First-principles data

Formula & Case & Method & Remark & Shortest bond from adsorbate Zn to surface Ru [Å] & Shortest bond from adsorbate N to surface Ru [Å] & Longest C-N bond length within the adsorbate [Å] & C-C bond length within the adsorbate [Å] & Zn-N bond length within the adsorbate [Å] \\
\hline
Zn(Me-amd) adsorbed on Ru(0001) & Me-amd: N,N'-dimethylacetamidinate & rev-vdW-DF2 & some starts fell apart, so it may be short-lived & 2.52 & 2.10 & 1.47 & 1.51 & 2.26 \\